DFT results

Compound & Symmetry & System & Theory & Result \\
\hline
MgSc2HfO6 & R-3 & - & QSGW & calculated band gap 8.2 eV \\
ordered Sn$_{0.5}$Ge$_{0.5}$ & Pmna, orthorhombic & uniaxial strain ∥ [010]: +1% & MS-B86bl & DOS within ~0.2 eV of E$_F$ 0.090 states/eV per atom \\